## D1a WNi4, uniaxial strain ∥ [100]: +2%
OFR2 results
average DOS within approximately ±0.2 eV of the Fermi level: 0.902 states/eV per atom
E(ε) − E(0): 2.472 meV per atom
axial stress under uniaxial loading (tensile positive): 3.937 GPa

## Zr4GaZnC2 (P-6m2)
HSE03 results
average DOS within approximately ±0.2 eV of the Fermi level: 0.511 states/eV per atom

## AgZnGaAl2 (I4mm), same cell size and shape as MgZnGaAl2
r²SCAN-L results
average DOS within approximately ±0.2 eV of the Fermi level: 0.295 states/eV per atom

## NiCu8 (I4/mmm)
r²SCAN+rVV10 results
average DOS within approximately ±0.2 eV of the Fermi level: 0.325 states/eV per atom

## BaSrPdGa (R3m)
HSEsol results
average DOS within approximately ±0.2 eV of the Fermi level: 0.835 states/eV per atom
average vF: 3.917 10⁵ m/s

## Ba2Cu2CoO2Se2 (I4/mmm)
DFT (PBEsol) results
average DOS within approximately ±0.2 eV of the Fermi level: 0.442 states/eV per atom
near-EF spin polarization: -57.48 %
highest spin magnetic moment among all atomic sites: 1.812 Bohr magnetons

## MnHgSe2 (R-3m)
WC results
average DOS within approximately ±0.2 eV of the Fermi level: 0.353 states/eV per atom
average vF: 3.429 10⁵ m/s
near-EF spin polarization: -37.38 %
highest spin magnetic moment among all atomic sites: 2.592 Bohr magnetons

## Ta3Ir (Pm-3n)
DFT (r2SCAN) results
average DOS within approximately ±0.2 eV of the Fermi level: 0.354 states/eV per atom

## NbTiGe2 (P2/m), same cell size and shape as HfTiGe2
r²SCAN+SOC results
average DOS within approximately ±0.2 eV of the Fermi level: 0.524 states/eV per atom
average vF: 4.517 10⁵ m/s

## Ta5Mo3 (P4/mmm)
r²SCAN+SOC results
average DOS within approximately ±0.2 eV of the Fermi level: 0.883 states/eV per atom

## Ni5SiAs (P4/mmm), uniaxial strain ∥ [001]: -1%
HSE03 results
average DOS within approximately ±0.2 eV of the Fermi level: 0.448 states/eV per atom
E(ε) − E(0): 0.401 meV per atom
axial stress under uniaxial loading (tensile positive): -0.999 GPa

## Ti4ZnC2Sb (P-6m2), same cell size and shape as Ti4AuC2Sb
BLYP results
average DOS within approximately ±0.2 eV of the Fermi level: 0.559 states/eV per atom

## AgCuSn (I4mm)
hybrid DFT (HSE06) results
average DOS within approximately ±0.2 eV of the Fermi level: 0.244 states/eV per atom

## NbV2C (Cmcm)
HISS+SOC results
average DOS within approximately ±0.2 eV of the Fermi level: 0.259 states/eV per atom

## TiNbVBi (I4/mmm), +1% biaxial strain parallel to (100), zero out-of-plane strain
DFT-LDA results
average DOS within approximately ±0.2 eV of the Fermi level: 0.820 states/eV per atom

## SrGaB2O6 (R-3), biaxial ε∥ = -1%, (0001) plane
MVS results
average DOS within approximately ±0.2 eV of the Fermi level: 0.685 states/eV per atom

## FeCo (Amm2)
HSE12 results
remark: doubtful: it relaxed to a cell whose proportions differ from the given one's by over 8%
average DOS within approximately ±0.2 eV of the Fermi level: 0.252 states/eV per atom
near-EF spin polarization: -22.63 %
highest spin magnetic moment among all atomic sites: 3.409 Bohr magnetons
observed: FeCo (ordered CsCl type, Pm-3m): ordered moment = 3.05 μB (for Fe, approximate)

## Ta3MoGa2C2 (P3m1)
hybrid DFT (HSE06) results
average DOS within approximately ±0.2 eV of the Fermi level: 0.320 states/eV per atom

## YZrIr2Al (I-4m2), uniaxial strain ∥ [001]: +2.4%
HSEsol+SOC results
average DOS within approximately ±0.2 eV of the Fermi level: 0.458 states/eV per atom
axial stress under uniaxial loading (tensile positive): 3.902 GPa

## Zr2V3Cr (R-3m)
SCAN+rVV10 results
average DOS within approximately ±0.2 eV of the Fermi level: 1.255 states/eV per atom

## CoNiSn2 (P-3m1)
hybrid DFT (HSE06) results
average DOS within approximately ±0.2 eV of the Fermi level: 0.426 states/eV per atom
average vF: 8.335 10⁵ m/s

## fluorite-type NiSi2, +2.25% shear deformation between [110] and [001]
hybrid DFT (HSE06) results
average DOS within approximately ±0.2 eV of the Fermi level: 0.238 states/eV per atom
average vF: 7.471 10⁵ m/s
E(ε) − E(0): 1.345 meV per atom
shear stress τ: 1.623 GPa

## TiAuSi2 (P4/mmm), same cell size and shape as TiAuAl2
hybrid DFT (HSE06) results
average DOS within approximately ±0.2 eV of the Fermi level: 0.399 states/eV per atom
average vF: 5.865 10⁵ m/s

## Al4N2PAs (I-42m)
DFT (PBEsol) results
average DOS within approximately ±0.2 eV of the Fermi level: 0.188 states/eV per atom

## Pd2Au2Al (I4/mmm)
DFT (r2SCAN) results
average DOS within approximately ±0.2 eV of the Fermi level: 0.278 states/eV per atom
orientationally averaged unscreened plasma frequency: 6.613 eV
intraband plasma frequency ωp (E ∥ ab): 6.577 eV
free-carrier plasma energy in the c direction: 6.684 eV
orientation-averaged ρλ product: 11.16 10⁻¹⁶ Ω m²
ρ0λ within the basal plane: 10.57 10⁻¹⁶ Ω m²

## Ru2CoAl4 (R-3m), uniaxial strain ∥ [11-20]: -1%
SOGGA results
average DOS within approximately ±0.2 eV of the Fermi level: 0.508 states/eV per atom
E(ε) − E(0): 0.930 meV per atom
axial stress under uniaxial loading (tensile positive): -1.997 GPa

## TaNbCo3Cu (R3m)
DFT-LDA results
average DOS within approximately ±0.2 eV of the Fermi level: 1.168 states/eV per atom

## CuNi2InSb (P3m1)
DFT (r2SCAN) results
average DOS within approximately ±0.2 eV of the Fermi level: 0.343 states/eV per atom
orientationally averaged unscreened plasma frequency: 5.064 eV
intraband plasma frequency ωp (E ∥ ab): 5.683 eV
free-carrier plasma energy in the c direction: 3.513 eV
orientation-averaged ρλ product: 13.39 10⁻¹⁶ Ω m²
ρ0λ within the basal plane: 11.12 10⁻¹⁶ Ω m²

## VMo (Cmm2), same cell size and shape as NbMo
hybrid DFT (HSE06) results
average DOS within approximately ±0.2 eV of the Fermi level: 0.857 states/eV per atom

## ZrPtSe2Te2 (P3m1)
SCAN+rVV10 results
average DOS within approximately ±0.2 eV of the Fermi level: 0.182 states/eV per atom

## HfMoSi2C4 (P3m1), biaxial ε∥ = -1%, (0001) plane
DFT (PBEsol) results
remark: doubtful: the average over energy may be far from the value at the Fermi level itself, and can even change the other way
average DOS within approximately ±0.2 eV of the Fermi level: 0.419 states/eV per atom

## MgTiAuCu (F-43m)
r²SCAN+SOC results
average DOS within approximately ±0.2 eV of the Fermi level: 0.554 states/eV per atom
average vF: 3.593 10⁵ m/s